Simulation summary

crystal & space group & case & method & remark & result \\
\hline
4H-silicon carbide & P63mc & carbon-sulfur pair (CSi–SC), 4H polytype, charge 0, Cs symmetry, atom: the defect's C, with 3 C as neighbours & PBEsol at r2SCAN's lattice & - & single-atom (Einstein) wavenumber (stiffest axis, with all other atoms held) 777 cm-1 \\
beta-silicon nitride & - & carbon interstitial (C_i), charge +2, Cs symmetry, atom: the defect's C, with 2 N and 2 Si as neighbours & DFT-r2SCAN & the structure may be metastable in r2SCAN & single-atom (Einstein) wavenumber (stiffest axis, with all other atoms held) 986 cm-1; single-atom (Einstein) wavenumber (middle axis, with all other atoms held) 893 cm-1; single-atom (Einstein) wavenumber (softest axis, with all other atoms held) 535 cm-1 \\
α-quartz SiO2 & P3221 & N on O's site next to interstitial H, charge 0, C1 symmetry, atom: the defect's H, with 1 N as neighbours & DFT-r2SCAN & - & single-atom (Einstein) wavenumber (stiffest axis, with all other atoms held) 3383 cm-1; single-atom (Einstein) wavenumber (middle axis, with all other atoms held) 1146 cm-1; single-atom (Einstein) wavenumber (softest axis, with all other atoms held) 397 cm-1 \\
silicon & - & nitrogen-carbon pair (N_Si–C_i), charge -1, C1 symmetry, atom: the defect's C, with 4 Si as neighbours & DFT-r2SCAN & - & single-atom (Einstein) wavenumber (stiffest axis, with all other atoms held) 609 cm-1; single-atom (Einstein) wavenumber (middle axis, with all other atoms held) 578 cm-1; single-atom (Einstein) wavenumber (softest axis, with all other atoms held) 535 cm-1 \\
monoclinic HfO2 & P21/c & Al on Hf's site next to N on O's site, charge +2, at a 3-fold site of O, C1 symmetry, atom: the defect's N, with 2 O, 1 Al and 1 Hf as neighbours & DFT-r2SCAN & - & single-atom (Einstein) wavenumber (stiffest axis, with all other atoms held) 810 cm-1; single-atom (Einstein) wavenumber (middle axis, with all other atoms held) 613 cm-1; single-atom (Einstein) wavenumber (softest axis, with all other atoms held) 535 cm-1 \\